We ran DFT (PBEsol) on Mg2Si in Fm-3m and found that its lowest q = 0 optical phonon frequency ν_opt (minus sign if imaginary) is 259.1 cm⁻¹.
We ran DFT-LDA on orthorhombic ScV2CoH6 in No. 38 and found that its unit-cell edge length a is 4.346 Å, its unit cell dimension b is 3.118 Å, its c lattice constant is 10.39 Å, its ρ_calc is 4.998 g cm⁻³ and its nearest-neighbor distance averaged over all atoms is 1.688 Å.